DFT results

The N_i defect in AlN (in its lowest form at each charge) was studied in r2SCAN meta-GGA (remark: not checked against measurements), where its V_rel (q = -1, EF = VBM) equals 10.2 Å3, its relaxation volume ΔV_rel of the -1 charge state, Fermi energy at the conduction band edge equals 3.4 Å3, its sensitivity of the defect formation energy to biaxial tensile strain in the (001) plane, charge state -1, electron chemical potential at the VBM equals -330 meV/%, its strain sensitivity of the defect formation energy under [100] uniaxial tensile stress, signed minimum over orientations (q = -1, Fermi level at VBM) equals -152 meV/% and its formation energy change per unit tensile strain under [100] uniaxial stress, highest value over orientations, q = -1, EF at the valence band maximum equals -49 meV/%.
Within r2SCAN meta-GGA, the Ca_Nb defect in cubic Nb (Im-3m, No. 229) is found to have a ΔV_rel, 216-site supercell of 10.1 Å3, a shortest defect–Nb distance of 3.01 Å and a Bader net charge of the calcium atom forming the defect of 1.10 e.
Within r2SCAN meta-GGA, the Nb_Ag defect in cubic Ag (Fm-3m, No. 225) (remark: it's magnetic in only some functionals) is found to have a ΔV_rel, 216-site supercell of 2.5 Å3, a shortest defect–Ag distance of 2.91 Å, a Bader net charge of the niobium atom forming the defect of 1.07 e and a local magnetic moment of the Nb defect atom, positive when parallel to the cell's total moment of 1.61 Bohr magnetons.
The Ti_i defect in cubic BN (F-43m, No. 216) (in the lowest form on its migration path) was studied in r2SCAN meta-GGA (remark: a rival form or path lies close; not checked against measurements), where its V_rel (q = +2, EF = VBM) equals 19.6 Å3 and its relaxation volume ΔV_rel of the +2 charge state, Fermi energy at the conduction band edge equals 20.7 Å3.
The Si_Ga defect in GaN (in its lowest form at each charge) was studied in DD-r²SCAN (remark: not checked against measurements), where its V_rel (q = +1, EF = VBM) equals -5.0 Å3, its relaxation volume ΔV_rel of the +1 charge state, Fermi energy at the conduction band edge equals 1.1 Å3, its sensitivity of the defect formation energy to biaxial tensile strain in the (001) plane, charge state +1, electron chemical potential at the VBM equals 70 meV/% and its dE^f/dε under [100] uniaxial tension, charge state +1, EF = EV equals 23 meV/%.
Within GGA-PBEsol, the Ag_Ir defect in Ir (remark: this method missed its lab check) is found to have a relaxation volume ΔV_rel of 2.0 Å3, a rate of change of formation energy with (111) in-plane biaxial tensile strain of -73 meV/% and a strain coefficient of the formation energy for uniaxial stress along [100], tension positive of -21 meV/%.
Within r2SCAN meta-GGA, the P_Ni defect in orthorhombic Ni2Si (Pnma, No. 62) (the 4c Ni site whose nearest neighbor is Si at 2.29 Å) is found to have a ΔV_rel, 192-site supercell of 4.8 Å3, a shortest defect–Ni distance of 2.34 Å, a Δr(P), displacement of the defect atom from the site centre of 0.12 Å and a Bader net charge of the phosphorus atom forming the defect of -0.78 e.
Within HSE06 hybrid DFT, Si on Hf's site in monoclinic HfO2 (P21/c) (in its lowest form at each charge) (remark: not checked against measurements) is found to have a V_rel (q = +1, EF = VBM) of -3.4 Å3 and a relaxation volume ΔV_rel of the +1 charge state, Fermi energy at the conduction band edge of -3.4 Å3.